Compound	Space group	Functional	Result
K5NpS6	C2/m	r²SCAN shifted to the HSE06 gap with spin–orbit coupling	refractive index n (λ → ∞) 2.19; high-frequency dielectric constant ε∞ 4.78; refractive index at 589 nm 2.30; Δn(λ → ∞) 0.018; optical birefringence at 589 nm 0.036; direct-transition absorption onset at α = 1 × 10⁴ cm⁻¹ 1.71 eV
AcAgMo2O8	P-3m1	r²SCAN shifted to the HSE06 gap	refractive index n (λ → ∞) 1.89; high-frequency dielectric constant ε∞ 3.57; refractive index at 589 nm 1.93; Δn(λ → ∞) 0.035; optical birefringence at 589 nm 0.030; Abbe number 30
langasite-type Ba3Co3O14P2Te	-	r²SCAN+U shifted to the HSE06 gap	refractive index n (λ → ∞) 1.78; high-frequency dielectric constant ε∞ 3.17; refractive index at 589 nm 1.81; Δn(λ → ∞) 0.027; optical birefringence at 589 nm 0.031; Abbe number 43
AtBa2HO	C2/m, no. 12	r²SCAN+rVV10 shifted to the HSE06 gap	refractive index n (λ → ∞) 2.00; high-frequency dielectric constant ε∞ 3.99; refractive index at 589 nm 2.06; Δn(λ → ∞) 0.036; optical birefringence at 589 nm 0.041; Abbe number 21